V_O near the interface of amorphous Al<sub>2</sub>O<sub>3</sub> deposited on monolayer MoS<sub>2</sub>, 1.5 Å into the amorphous Al2O3 from interface 1, total charge +1, reaction: H in the O vacancy → the vacancy + H on a nearby anion | HSE06+D3(BJ) + transition-state theory with a kT/h prefactor (remark: one path at one site in one model; may include a change elsewhere in the stack; not checked against measurements) | log10 of the zero-point-corrected forward rate per second (at 125 °C) -20.7 | log10 of the zero-point-corrected forward rate per second (at 400 °C) -6.8 | log10 of the zero-point-corrected reverse rate per second (at 125 °C) -3.4 | log10 of the zero-point-corrected reverse rate per second (at 400 °C) 3.5
AlSb in F-43m, Cl on Sb's site | r2SCAN+rVV10 with HSE06 band edges | zero phonon line (hole capture at charge +1) 0.89 eV | relaxation energy (hole capture at charge +1) 0.24 eV | mean phonon energy (hole capture at charge +1) 24 meV | lower bound on the Huang Rhys factor (hole capture at charge +1) 10.2 | classical barrier to nonradiative capture (hole capture at charge +1) 0.43 eV | emission width at 300 K (hole capture at charge +1) 0.27 eV
MoO<sub>2</sub>F<sub>2</sub> + H<sub>2</sub> → Mo(OH)<sub>2</sub>F<sub>2</sub> (addition, gas phase) | ωB97X-D3(BJ) | Hirshfeld charge on the Mo in the first reactant 1.10 e | H-H distance (reacting bond in the second reactant) 0.76 Å | H-H Mayer bond order (reacting bond in the second reactant) 1.00
Al3Sc in Pm-3m, N trapped at a vacancy of Al, N next to 3 Al and 2 Sc, including the vacancy's formation, N taken from N2 gas, removed Al referred to the pure element | r2SCAN+rVV10 on rescaled r2SCAN geometries (remark: not checked against measurements) | solution energy (without zero-point energy) 0.14 eV | solution energy (with zero-point energy from r2SCAN) 0.16 eV
cubic BAs in F-43m, defect pair of an As antisite on the B site and the H interstitial, in its lowest form at each charge | HSE06 hybrid DFT (remark: not checked against measurements) | transition level above the valence band top at a hydrostatic volume change of -1.5% (0/-1) 1.669 eV | transition level above the valence band top at a hydrostatic volume change of +1.5% (0/-1) 1.663 eV | transition level above the valence band top at -2% biaxial strain in the (001) plane in the most favourable orientation (0/-1) 1.534 eV | transition level above the valence band top at -1% strain under uniaxial stress along [110] in the most favourable orientation (0/-1) 1.598 eV | transition level above the valence band top at +1% strain under uniaxial stress along [110] in the most favourable orientation (0/-1) 1.618 eV
gaseous Zn(allyl)Cl⁺, doublet, cation of: (allyl)chlorozinc | ωB97X-D3(BJ) | zero-point energy 1.920 eV
EtOH adsorbed on hydroxylated monoclinic HfO2(-111), with 2.3 terminal OH and 2.3 bridging OH per nm², coverage 0.76 per nm², intact | r2SCAN+rVV10 (remark: not checked against measurements) | adsorption energy (negative if bound) -1.49 eV
cubic diamond (C), Cr interstitial | DD-RSH-CAM | distance from the Cr atom to its nearest neighbour, C (charge +2) 1.73 Å | distance from the Cr atom to its nearest neighbour, C (charge +1) 1.72 Å | distance from the Cr atom to its nearest neighbour, C (charge 0) 1.71 Å | distance from the Cr atom to its nearest neighbour, C (charge -1) 1.76 Å | distance from the Cr atom to its nearest neighbour, C (charge -2) 1.77 Å
Ag in Fm-3m, in tension along [110], other stresses relaxed | r2SCAN meta-GGA | transverse strain (perpendicular to the load and to [001], at 1% tensile strain) 0.0 % | transverse strain (perpendicular to the load and to [001], at 2.5% tensile strain) 0.2 % | transverse strain (perpendicular to the load and to [001], at 5% tensile strain) 0.5 % | transverse strain (perpendicular to the load and to [001], at 6.2% tensile strain) 0.7 % | transverse strain (perpendicular to the load and to [001], at 6.9% tensile strain) 0.8 % | transverse strain (perpendicular to the load and to [001], at 7.5% tensile strain) 0.9 %
amorphous indium-zinc oxide (1:2 In:Zn), O atom (neighbours Zn at 1.99 Å (which has 4 O), In at 2.14 Å (6 O), In at 2.17 Å (6 O), In at 2.17 Å (5 O)), defect-free, quenched sample 1 | LAK ΔSCF on r2SCAN geometries (remark: not checked against measurements; a learned potential made the glass) | core-level O 1s binding-energy shift (relative to its element's mean in the defect-free film) 0.25 eV
alpha-quartz SiO<sub>2</sub> in P3<sub>2</sub>21, defect pair of Ga replacing Si and the H interstitial, net spin 1 μB at charge -1 and 0 μB at charge -2, in a metastable form at charge -1 | r2SCAN meta-GGA (remark: one charge is never the lowest (negative U); the pair isn't bound at some charges; one vibration describes it poorly; such barriers missed their lab check, and real ones can be far lower) | classical capture barrier from the configuration-coordinate curves (electron capture at charge -1) 0.12 eV | Marcus capture barrier (electron capture at charge -1) 0.04 eV | Marcus capture barrier (hole capture at charge -2) 0.65 eV
amorphous indium-gallium oxide (1:5 In:Ga), O atom (bonded to 1 In and 2 Ga; to 2 In and 2 Ga without the defect; 3.89 Å from the defect) at an O vacancy (charge +2; the missing O was bonded to 1 In and 3 Ga; nearest metals In at 2.0 Å, Ga at 2.2 Å, Ga at 2.4 Å, Ga at 2.8 Å and Ga at 3.3 Å) | HSE06 on r2SCAN geometries (remark: such values missed their lab check; a learned potential made the glass; includes a lasting rearrangement of the glass) | quadrupole coupling C_Q of ¹⁷O 4.86 MHz
Ir(100) slab with a single Br-for-Ir substitution at 3.8 Å depth | rev-vdW-DF2 (remark: the real surface reconstructs, unlike this one) | height of Br above the clean surface's top atoms -3.52 Å | displacement of Br from the lattice site 0.25 Å | distance from Br to the nearest Ir 2.65 Å | Bader charge of Br 0.03 e | largest displacement of a host atom 0.09 Å
a 3-atom Bi cluster on Mo(110), lowest form found, unreacted with the surface | r2SCAN+rVV10 (remark: this method missed its lab check) | binding energy per atom against isolated adatoms (positive if bound) -0.12 eV | energy to detach one atom as an isolated adatom -0.21 eV | binding energy per atom against free atoms (positive if bound) 4.28 eV
reaction Cu(hfac)(vtms)* → Cu(vtms)* + hfac* on Al-terminated θ-CuAl2(001) precovered with 21.9 Cu per nm², 1.83 nm² cell, hfac: hexafluoroacetylacetonate, vtms: vinyltrimethylsilane, SiC5H12 | optB88-vdW//rev-vdW-DF2 (remark: the same calculation in rev-vdW-DF2 missed its lab check on clean surfaces' barriers; the surface itself rearranges; the layer rearranges into a lower form than its reference; it may split as it lands; the saddle has no imaginary mode on a rigid slab; counts from the reactant's rearranged layer; the layer is metastable) | activation barrier from the adsorbed reactant 0.06 eV
wurtzite Al0.67Sc0.33N with Ga on 16.7% of the cation sites, (0001) film at +2% biaxial strain, one quasi-random Al24Sc16Ga8N48 cell | DFT-LDA (remark: not checked against measurements) | static permittivity perpendicular to c (at fixed strain) 10.43 | static permittivity along c (at fixed strain) 16.13
gas-phase reaction Ta(NMe2)2 → Ta(NMe2) + NMe2 | a collision-limit estimate on ωB97M-V//PBE0-D3(BJ) (remark: not checked against measurements) | log10 of an upper bound on the high-pressure rate constant in s⁻¹ (200 °C) -23.3 | log10 of an upper bound on the high-pressure rate constant in s⁻¹ (300 °C) -15.8 | log10 of an upper bound on the high-pressure rate constant in s⁻¹ (400 °C) -10.5
isolated slab with 4 metal-atom layers built from bulk ferroelectric Pca21 Hf<sub>0.5</sub>Zr<sub>0.5</sub>O<sub>2</sub> in the (001) orientation, polar axis c, Hf and Zr in alternate planes, with 1 × (F⁻ added on the positive face and O replaced by F on the negative face) per 26 Å² cell | HSE06 on r2SCAN+rVV10 geometries (remark: not checked against measurements) | surface energy (mean of both faces, relative to the crystal and free HF and H2O at 0 K) 0.98 J/m² | energy relative to the bulk monoclinic (P21/c) phase and free HF and H2O at 0 K 472.2 meV per cation | energy of the crystal that it was cut from relative to the bulk monoclinic (P21/c) phase 67.1 meV per cation | vacuum level at the polarization's positive face minus that at its negative face -1.02 eV
Si, defect pair of Al on a lattice site and Zn on a lattice site, charge -1, atom: Si with 1 Zn at 2.32 Å and 3 Si at 2.33 to 2.37 Å, 2.3 Å from the defect | HSE06 ΔSCF on r2SCAN geometries (remark: such values missed their lab check; one k-point can split like atoms by about 0.3 eV; the frozen core may make Si's shifts 10 to 20% too large) | core-level Si 2p binding-energy shift (relative to the perfect crystal) -0.87 eV
short-circuited TaC(111)/wz-Al<sub>0.75</sub>Sc<sub>0.25</sub>N(0001)/TaC(111) heterostructure with each electrode terminated by its Ta plane, 8 cation planes thick, ordered alloy with zigzag chains of the rarer cation, rock-salt TaC strained to fit the film, abrupt single-domain model | PBEsol with a finer k-mesh on r2SCAN+rVV10 geometries (remark: the same calculation in HSE06 missed its lab check) | electron barrier (interface that the polarization points away from) 1.39 eV | electron barrier (interface that the polarization points toward) 0.54 eV | hole barrier (interface that the polarization points away from) 2.05 eV | hole barrier (interface that the polarization points toward) 2.90 eV
the gas-phase reaction ScCl3(C2H4) → ScCl3 + C2H4 | ωB97M-V//PBE0-D3(BJ) (remark: not checked against measurements) | bond dissociation enthalpy at 298 K 78.4 kJ/mol | Gibbs energy of reaction at 298 K and 1 bar 40 kJ/mol | Gibbs energy of reaction at 500 K and 1 bar 13 kJ/mol | Gibbs energy of reaction at 700 K and 1 bar -14 kJ/mol
hafnium-doped wurtzite AlN (6.25% of the cation sites) with 2.08% compensating cation vacancies, stress-free, one quasi-random Al44Hf3N48 cell, lowest unconstrained path found for polarization reversal in 48 formula units | r2SCAN+rVV10 | volume per cation site (at the transition state) 21.68 Å³ | c/a ratio (at the transition state) 1.605 | calculated band gap (at the transition state) 3.07 eV
gaseous SiF2, name: silicon difluoride | ωB97M-V without VV10//ωB97X-D3(BJ) | dipole moment 1.28 D | mean static electronic polarizability 4.29 Å³
the reaction HCN* → CH* + N* on W(110) | rev-vdW-DF2 (remark: not checked against measurements) | reaction energy (each species adsorbed separately) -0.80 eV
orthorhombic Li<sub>2</sub>La<sub>2</sub>Si<sub>3</sub> in Cmcm, r2SCAN structure, axes a < c < b | r2SCAN + Boltzmann transport with a constant mean free path (remark: not checked against measurements) | transverse orbital magnetoresistance Δρ/ρ (averaged over three axes, with field times mean free path at 100 T nm) 10 % | transverse orbital magnetoresistance Δρ/ρ (averaged over three axes, with field times mean free path at 1000 T nm) 250 % | longitudinal orbital magnetoresistance Δρ/ρ (averaged over three axes, with field times mean free path at 100 T nm) 4.5 % | longitudinal orbital magnetoresistance Δρ/ρ (averaged over three axes, with field times mean free path at 1000 T nm) 49 %
4H-SiC in P6<sub>3</sub>mc, defect pair of O replacing C and O replacing C, in its lowest form at each charge | DD-r2SCAN (remark: not checked against measurements) | transition level above valence band (+2/0) 2.52 eV | pressure coefficient of the transition level's height above the valence band (+2/0) 6 meV/GPa | pressure coefficient of the transition level's depth below the conduction band (+2/0) -3 meV/GPa
cubic Al in Fm-3m, in compression along [111], other stresses relaxed | r2SCAN meta-GGA (remark: past the first instability in r2SCAN) | shortest Al-Al distance (among the unstrained crystal's neighbours, at the highest stress) 2.64 Å | longest Al-Al distance (among the unstrained crystal's neighbours, at the highest stress) 3.03 Å
vacant O site near the interface of amorphous Al<sub>2</sub>O<sub>3</sub> on bixbyite-phase In<sub>2</sub>O<sub>3</sub>(001), 7.3 Å into the bixbyite In2O3 from interface 1, at a site bonded to 4 In, Fermi level at the VBM of bixbyite In2O3, against O2 molecules | r2SCAN meta-GGA (remark: one site in one model; not checked against measurements) | formation energy (charge +1) 2.26 eV | formation energy (charge 0) 4.20 eV
gaseous N2F2⁺, doublet, cation of: difluorodiazene | ωB97X-D3(BJ) | harmonic wavenumber (mode 1 of 6 in ascending order) 306 cm-1 | harmonic wavenumber (mode 2 of 6 in ascending order) 350 cm-1 | harmonic wavenumber (mode 3 of 6 in ascending order) 648 cm-1 | harmonic wavenumber (mode 4 of 6 in ascending order) 1217 cm-1 | harmonic wavenumber (mode 5 of 6 in ascending order) 1272 cm-1 | harmonic wavenumber (mode 6 of 6 in ascending order) 1657 cm-1
Ru(0001) surface with a 1/4 ML p(2×2) oxygen adlayer in hcp hollow sites, surface Ru atom (bonded to 9 Ru, and to S of the adsorbate; 0.9 Å below the adsorbate-free surface's top heavy atom) beside reacted SF4 (split into F3S (on Ru) and F (on Ru)), coverage 0.99 per nm² | PBEsol ΔSCF on r2SCAN+rVV10 geometries (remark: its lab check passed, but had no case like this; other products may be lower) | core-level Ru 3d5/2 binding energy (from the Fermi level, calibrated to one measured line) 279.91 eV | core-level Ru 3d5/2 binding-energy shift (relative to the substrate's own line) -0.08 eV
the Pd vacancy on Pd-terminated Fe2P-type Pd2Si(10-11), ideal cut, lowest-energy termination | r2SCAN + transition-state theory with r2SCAN vibrations (remark: this method missed its lab check on pure metals' adatoms; the vibrations may not be converged with the k-points; a lower path may exist; the crystal distorts easily, so it may depend on the cell; may be far off, as the crystal is nearly unstable; the path runs obliquely to this direction) | log10 of the defect's own diffusion coefficient in cm²/s at 300 °C (across [010]) -15.9 | log10 of the surface mass-transport diffusivity δD in cm³/s at 100 °C (across [010], stoichiometric crystal) -37.2 | log10 of the surface mass-transport diffusivity δD in cm³/s at 300 °C (across [010], stoichiometric crystal) -27.4 | log10 of the surface mass-transport diffusivity δD in cm³/s at 400 °C (across [010], stoichiometric crystal) -24.7
complexation reaction [Zr(OH)<sub>4</sub>(H<sub>2</sub>O)<sub>2</sub>] + CH<sub>4</sub>N<sub>2</sub>O ⇌ [Zr(CH<sub>4</sub>N<sub>2</sub>O)(OH)<sub>4</sub>(H<sub>2</sub>O)] + H<sub>2</sub>O in aqueous medium, ligand, in any protonation state: urea | ωB97M-V/SMD//B3LYP-D4 with 12 explicit outer waters plus a DLPNO-CCSD(T) correction found without them (remark: not checked against measurements, and ωB97M-V/SMD's mean absolute error on binding constants is 1.8 log units) | log10 of the equilibrium constant at 25 °C 0.9